Simulation summary

Task: estimate the HSE06 on r²SCAN+rVV10 geometries result for a free-standing (110) film of 6 cation layers cut from tetragonal (P42/nmc) Hf0.5Zr0.5O2 (indexed on a 3.6 × 3.6 × 5.2 Å cell, Hf and Zr in alternate planes, with 1 × (O replaced by 2 Cl) on each face per 26 Å² cell) (remark: not checked against measurements; the film left that phase as it relaxed, and what it became depends on the search; the bare film is only metastable).
Answer: substitution energy per O replaced with 2 Cl, relative to the clean slab, with HCl as reactant and H2O as by-product (negative if exothermic) -1.954 eV